compound	space group	observed	method	remark	result
Ca2Nb3O8	C2/m, #12	-	r2SCAN	-	E_f -2.98 eV per atom
CuO6Pt2Rh	Cmmm, #65	-	r2SCAN	-	average spin moment per Cu atom including induced moments 0.85 Bohr magnetons; average spin moment per Rh atom including induced moments 0.77 Bohr magnetons
NiRh4W3	I4/mmm, #139	-	r2SCAN	-	real relative permittivity (n² − k²) at 633 nm 4.2; imaginary part of the dielectric function at 633 nm 41
Sr2CaWO6	I4/m	-	r2SCAN	-	mean atoms-in-molecules (AIM) basin volume for Sr 17.0 Å³; mean atoms-in-molecules (AIM) basin volume for Ca 10.8 Å³; mean atoms-in-molecules (AIM) basin volume for W 8.4 Å³; mean atoms-in-molecules (AIM) basin volume for O 14.2 Å³
V4IrGaC2	P-6m2	-	r2SCAN	-	real relative permittivity (n² − k²) at 633 nm -0.03; imaginary part of the dielectric function at 633 nm 35
Sc4TiZn5	P4/mmm, #123	-	r2SCAN	-	average Sc Bader charge 1.44 e; average Ti Bader charge 1.03 e; average Zn Bader charge -1.36 e
O6Ta2Ti	P42/mnm, #136	-	HSE06	-	calculated direct gap Eg^dir 0.94 eV; calculated electronic band gap Eg with SOC included 0.94 eV
PPtY	P63/mmc, #194	-	r2SCAN	-	spectral position of the reflectivity minimum 390 nm; reflectivity at the dip 29 %
CrGa2Te4	P-3m1, #164	-	r2SCAN+rVV10	-	bare Drude plasma energy 2.05 eV; minimum principal-axis bare plasma energy ħω_p,min 1.90 eV; ħω of the lowest plasmon 15.83 eV; solar absorptance αs (opaque) 69 %; daylight transmittance of a 10 nm film 54 %; width of the hyperbolic frequency range 0.00 eV
HfS3Sr	C2/m, #12	-	r2SCAN+rVV10	-	Hf quadrupolar coupling magnitude 300 MHz; position of the highest-frequency peak in the hafnium NQR spectrum 59.8 MHz
AcCaPS	R3m, #160	-	r2SCAN+rVV10	-	electron effective mass in the ab plane 0.38 m₀; electron effective mass me* along the c direction 0.35 m₀
Bi2O14Sr3V3	P-1, #2	-	r2SCAN	-	average Sr Bader charge 1.68 e; average Bi Bader charge 2.08 e; average V Bader charge 2.24 e; average O Bader charge -1.14 e
C15H17FN2O5	P21, #4	-	r2SCAN+rVV10	-	conduction-band density-of-states effective mass 7.8 m₀; effective conduction band density of states (300 K) 5.5e+20 per cm³; energy separation to the next conduction band 0.00 eV; valence-band hole effective mass 9.3 m₀; valence band DOS mass 6.7 m₀; NV (300 K) 4.4e+20 per cm³
Ca5PoSe4	I4/m, #87	-	r2SCAN+rVV10	-	volume per atom 27.5 A^3/atom
C18H14ClNO3	P21, #4	-	r2SCAN+rVV10	-	effective electron mass in the b direction 13 m₀
Cl6MgTlY	P-31c, #163	-	r2SCAN+rVV10	-	electron effective mass in the ab plane 3.0 m₀; electron effective mass me* along the c direction 3.3 m₀
Cl6CuPd	C2/m, #12	-	r2SCAN + SOC	-	orbital magnetic moment of copper with spins along [1 0.15 1] 0.023 Bohr magnetons; orbital magnetic moment of copper with spins along [1 −3 1] 0.023 Bohr magnetons
BiGePt	P213, #198	-	r2SCAN	-	mean atoms-in-molecules (AIM) basin volume for Pt 23.2 Å³; mean atoms-in-molecules (AIM) basin volume for Ge 17.5 Å³; mean atoms-in-molecules (AIM) basin volume for Bi 24.8 Å³
Co2RhY6	C2/m, #12	-	r2SCAN	-	nearest-neighbour Co–Co distance 2.12 Å; Y–Co nearest-neighbor distance 2.72 Å; Y–Rh nearest-neighbor distance 2.82 Å
S2Se2SiSr2	P21/m, #11	-	r2SCAN+rVV10	-	volume per atom 26.0 A^3/atom
Y2MnCo2	Immm	-	r2SCAN	-	stiffness matrix element C11 120 GPa; stiffness matrix element C12 62.0 GPa; stiffness matrix element C13 63.7 GPa; stiffness matrix element C22 137 GPa; stiffness matrix element C23 44.1 GPa; stiffness matrix element C33 139 GPa
Ni4P3Sc	P4/mmm, #123	-	r2SCAN	-	bare Drude plasma energy 4.94 eV; minimum principal-axis bare plasma energy ħω_p,min 4.75 eV; ħω of the lowest plasmon 20.55 eV; solar absorptance αs (opaque) 46 %; daylight transmittance of a 10 nm film 30 %; width of the hyperbolic frequency range 0.00 eV
K3O6RbSe2	P-3, #147	-	r2SCAN + SOC	-	hole-band spin splitting 0.00 meV; spin-splitting parameter α of the valence band 0.00 eV Å; conduction-band spin splitting 0.00 meV; SOC-induced spin-splitting parameter α (conduction band) 0.00 eV Å
FeK3O12S3	R-3, #148	-	r2SCAN+U	-	per-atom electron population of the occupied K(3p) states 6.0; centre of gravity of the occupied K 3p states with respect to the top of the valence band -10.97 eV; per-atom electron population of the occupied Fe(3d) states 5.6; centre of gravity of the occupied Fe 3d states with respect to the top of the valence band -5.86 eV; per-atom electron population of the occupied S(3p) states 1.2; centre of gravity of the occupied S 3p states with respect to the top of the valence band -5.94 eV
Ir3ScZr2	P4/mmm, #123	-	r2SCAN	-	Zr quadrupolar coupling magnitude 13.1 MHz; position of the highest-frequency peak in the zirconium NQR spectrum 3.92 MHz
CdF11NaZr2	C2/m, #12	-	r2SCAN + SOC	-	hole-band spin splitting 0.00 meV; spin-splitting parameter α of the valence band 0.00 eV Å; conduction-band spin splitting 0.00 meV; SOC-induced spin-splitting parameter α (conduction band) 0.00 eV Å
CrH6NaSr	F-43m, #216	-	r2SCAN	-	magnetic transition temperature from mean-field theory (MFT) 8.7 K; paramagnetic Curie temperature θp -26 K; width of the magnon spectrum 3.0 meV; spin-wave velocity along the fastest direction 1.7 km s⁻¹; spin-wave velocity along the slowest direction 0.08 km s⁻¹
Ag3Sb	Pmm2	Ag3Sb (phase not stated): band gap 0 eV (metallic, no gap)	HSE06	-	calculated electronic band gap Eg with SOC included 0.00 eV
maslovite (BiPtTe)	-	-	r2SCAN+rVV10	-	stiffness matrix element C11 161 GPa; stiffness matrix element C12 69.4 GPa; stiffness matrix element C44 34.6 GPa
CaGeIr2Si	I4mm, #107	-	r2SCAN	metallic, and in good metals electrons carry most of the heat	electronic part of the thermal conductivity at 300 K derived from the electrical resistivity via the W–F law 55 W/m-K; B/G 1.60; longitudinal speed of sound 5.05 km s⁻¹; transverse speed of sound 2.95 km s⁻¹; average elastic wave velocity vm 3.27 km s⁻¹; T_Debye 377 K; minimum phonon thermal conductivity 0.91 W/m-K
Cr2O5	P212121, #19	-	r2SCAN+U	-	average Cr Bader charge 2.17 e; average O Bader charge -0.87 e
A-La2O3	-	Debye temperature 433 K	r2SCAN	-	B/G 2.85; longitudinal speed of sound 5.22 km s⁻¹; transverse speed of sound 2.55 km s⁻¹; average elastic wave velocity vm 2.87 km s⁻¹; T_Debye 336 K; minimum phonon thermal conductivity 0.89 W/m-K